Computed values

formula, symmetry, functional, remark, alloy formation enthalpy from the R3m parent compounds In5NAs3Sb and In5NP3Sb [meV per atom]
In10N2As5PSb2, "Pm, No. 6", HSE06, doubtful: it includes the strain energy of another functional's geometry, 1.579